Simulation summary

With r2SCAN meta-GGA, we obtain for ScZr2 [Cmcm] a per-atom electron population of the occupied Sc(3d) states of 1.8, a Sc 3d-band center vs. EF (occupied states) of -1.09 eV, a per-atom electron population of the occupied Zr(4d) states of 3.2 and a Zr 4d-band center vs. EF (occupied states) of -1.20 eV.
Calculations on La2Pt3 [Immm] with r2SCAN meta-GGA yield a mean La Bader volume of 20.4 Å³ and a mean Pt Bader volume of 24.8 Å³.
With r2SCAN meta-GGA, we obtain for BaPdCu [P-6m2] a barium 5d density of states at the Fermi energy per eV per barium atom of 0.37, a palladium 4d density of states at the Fermi energy per eV per palladium atom of 0.17 and a copper 3d density of states at the Fermi energy per eV per copper atom of 0.12.
With r2SCAN meta-GGA, we obtain for Ni9SnSb2 [P4/mmm] a density of states at the Fermi energy including spin-orbit interaction of 0.65 per eV per atom.
Calculations on Sr5Ca3Si4 [Pm] with r2SCAN meta-GGA yield a nearest-neighbour Ca–Si distance of 3.01 angstrom and a nearest-neighbour Sr–Si distance of 3.13 angstrom.
Calculations on MnF3 (manganese(III) fluoride) [Pm-3m] with r2SCAN+U yield a theoretical band gap in the semiconducting spin channel of 5.83 eV.
Calculations on Sr3CoRuO6 [C2/c] with r2SCAN+U yield a per-atom electron population of the occupied Co(3d) states of 7.2, a cobalt 3d band centre (filled states only, valence band top at zero) of -4.00 eV, a per-atom electron population of the occupied Ru(4d) states of 5.9, a ruthenium 4d band centre (filled states only, valence band top at zero) of -3.70 eV, a per-atom electron population of the occupied O(2p) states of 5.2 and an oxygen 2p band centre (filled states only, valence band top at zero) of -3.56 eV.
Calculations on Tl2MgTe2 [Ibam] with r2SCAN+rVV10 yield a hole effective mass along a of 0.47 m_0, a b-axis hole mass mh,b of 0.66 m_0 and a hole eff. mass (c direction) of 4.2 m_0.
With r2SCAN meta-GGA, we obtain for Pd5In [P-62m] a C11 of 241 GPa, a C12 of 146 GPa, a C13 of 120 GPa, a C33 of 261 GPa and a C44 of 37.5 GPa.
With r2SCAN shifted to the HSE06 gap, we obtain for Sr6Ir(CN2)2N3 [P21212] an index of refraction for a-polarized light (589 nm) of 2.86, a refractive index along the b axis at 589 nm of 2.36 and a nc(589 nm) of 2.93.
With r2SCAN meta-GGA, we obtain for Hf3Mo2Ag [P4/mmm] a per-atom electron population of the occupied Hf(5d) states of 3.0, a Hf 5d-band center vs. EF (occupied states) of -1.79 eV, a per-atom electron population of the occupied Mo(4d) states of 5.4, a Mo 4d-band center vs. EF (occupied states) of -1.56 eV, a per-atom electron population of the occupied Ag(4d) states of 9.7 and an Ag 4d-band center vs. EF (occupied states) of -5.53 eV.
Calculations on Cs3Pu2ZrSe6 [C2/m] with r2SCAN+rVV10 yield a nearest-neighbour Zr–Se distance of 2.75 angstrom, a nearest-neighbour Pu–Se distance of 2.94 angstrom and a nearest-neighbour Cs–Se distance of 3.51 angstrom.
Calculations on Sr4Ca3Rh2 [C2/m] with r2SCAN meta-GGA yield a C44 of 5.5 GPa, a C55 of 6.2 GPa, a C66 of 20.0 GPa, a C15 of 0.0 GPa, a C25 of -2.8 GPa and a C35 of 3.9 GPa.
With r2SCAN meta-GGA, we obtain for Mn2Ni2IrPtAl2 [P-4m2] a d(log moment)/d(log volume) of 0.45 and an inverse volume compressibility of 186 GPa.
Calculations on DyPtIn [P-62m] with r2SCAN meta-GGA yield a volume-normalised absorption cross-section of a small spherical particle in water over 400–700 nm of 15 μm²/μm³ and a volume-normalised absorption cross-section of a small spherical particle in water over 700–1350 nm of 7.4 μm²/μm³.
Experiment gives LuSF (hexagonal β, P63/mmc) a density of 6.73 g/cm³ (X-ray density). With r2SCAN meta-GGA, we obtain for LuSF [R-3m] a G of 43.6 GPa, an elastic modulus (E) of 113 GPa, a Poisson coefficient of 0.29, a volumetric mass density of 6.84 g/cm^3, an inverse volume compressibility of 90.3 GPa and a universal anisotropy of 1.0.